Calculated properties

Task: estimate the transition-state theory on rev-vdW-DF2//r2SCAN+rVV10 result for H2O adsorbed on a full inhibitor layer of butyl(dimethylamino)dimethylsilane (bound by SiMe2(nBu)(NMe2) + H* → SiC6H15* + C2H7N; 2.1 per nm²) on amorphous SiO2 with 4.1 OH per nm² (1.45 nm² cell) (remark: r2SCAN+rVV10 missed its lab check on layers' densities and losses; one patch of a glass that a learned potential made; the slab has a lower form).
Answer: log10(k_des/s⁻¹) for molecular desorption at 150 °C 12.8

Q: What does transition-state theory on r2SCAN+rVV10 give for tricarbonyl(trimethylenemethane)ruthenium adsorbed on a full inhibitor layer of HCOOH (bound by HCOOH → CHO2* + ½ H2; 6.7 per nm²) on clean copper (111) surface (supercell area of 1.48 nm²) (remark: not checked against measurements; with estimated vibrations)?
A: The log10(k_des/s⁻¹) for molecular desorption at 150 °C is 12.3.

Task: estimate the transition-state theory on rev-vdW-DF2//r2SCAN+rVV10 result for H2O adsorbed on a full inhibitor layer of butylphosphonic acid (bound by BuPO3H2 → PC4H10O3* + ½ H2; 5.6 per nm²) on bare TiN(100) slab (supercell area of 1.78 nm²) (remark: r2SCAN+rVV10 missed its lab check on layers' densities and losses; its electronic state is in doubt).
Answer: log10(k_des/s⁻¹) for molecular desorption at 350 °C 13.1 and log10(k_des/s⁻¹) for molecular desorption at 450 °C 13.1

Task: estimate the transition-state theory on optB88-vdW//r2SCAN+rVV10 result for HfCl4 adsorbed on a full inhibitor layer of aniline (bound by aniline → C6H6N* + ½ H2; 3.5 per nm²) on W(110), with half a layer of O in threefold hollows (2×1) (1.70 nm² cell) (remark: not checked against measurements; with estimated vibrations).
Answer: log10(k_des/s⁻¹) for molecular desorption at 150 °C 11.9 and log10(k_des/s⁻¹) for molecular desorption at 250 °C 12.8

Q: What does transition-state theory on r2SCAN+rVV10 give for MoO2Cl2 adsorbed on monoclinic HfO2(-111) chlorinated to 2.3 Cl/nm² at terminal sites and 6.9 Cl/nm² at bridging sites (supercell area of 1.31 nm²) (remark: not checked against measurements; includes the strain of a crowded layer)?
A: The log10(k_des/s⁻¹) for molecular desorption at 150 °C is 12.2.